According to r2SCAN+U, CoO (space group R-3m) has an energy above hull of 0.0 meV/atom and a density of 6.43 g/cm³. In experiments on CoO (Fm-3m), the density is 6.47 g/cm³ (slightly cobalt-deficient Co1-xO). According to r2SCAN meta-GGA, Sc₆GeSe₅ (space group C2/m, #12) has an absorption of a small sphere in water (400 to 700 nm) of 16 μm²/μm³ and an absorption of a small sphere in water (700 to 1350 nm) of 21 μm²/μm³.